Q: What does HSE06 give for SrLaCu2As2 (11-20) (P-3m1, #164) (6.2 Å film)?
A: The density of states within about 0.2 eV of the Fermi level is 0.390 states/eV per atom.

Q: What does rVV10 give for LaCu2Bi2S2O4 (C2/m) (remark: doubtful: it relaxed to a cell whose proportions differ from the given one's by over 8%)?
A: The density of states within about 0.4 eV of the Fermi level is 0.398 states/eV per atom.

Task: estimate the r²SCAN+D3(BJ)-ATM result for Mg substituting for Ag in La4Pt3Ag (Pmm2) (1 in 4).
Answer: density of states within about 0.4 eV of the Fermi level 0.784 states/eV per atom

Task: estimate the r2SCAN result for a substitutional nickel impurity at the chromium site in TaNb2CrN2 (P4/nmm, #129) (1 in 8).
Answer: lattice constant a 3.078 Å, lattice constant c 15.42 Å, mean distance from the doped site to its nearest neighbour 1.940 Å and change in volume per atom 0.013 %